Simulation summary

## Mg₂ZnAl [P2₁/m], P21/m ordered phase, 0% dissimilar pairs
r²SCAN-L results
remark: doubtful: it includes the strain energy of another functional's geometry
total energy with respect to the Amm2-ordered phase: 11.71 meV per atom

## FeCoB₂ [P2₁/m], P21/m ordered phase, 60% dissimilar pairs
PET-OMat-S (machine-learned potential) results
total energy with respect to the Amm2-ordered phase: 3.947 meV per atom

## WMo₂CrC₄ [Imm2], Imm2 ordered phase, 44% dissimilar pairs
MACE-MPA-0 (machine-learned potential) results
total energy with respect to the Amm2-ordered phase: -0.075 meV per atom

## HfZr₃Mo₂Si₄ [Cm]
optPBE-vdW results
remark: doubtful: it includes the strain energy of another functional's geometry
total energy with respect to the Amm2-ordered phase: 0.182 meV per atom